Calculated properties

At the r2SCAN with semicore states level, an O atom (bonded to 3 In and 1 Zn at 1.95 to 2.45 Å) in a-InGaZnO₄ (cooling rate 3 K/ps) (pristine structure from quench run 2) (remark: such values missed their lab check; a learned potential made the glass) shows a C_Q(¹⁷O) of -2.73 MHz.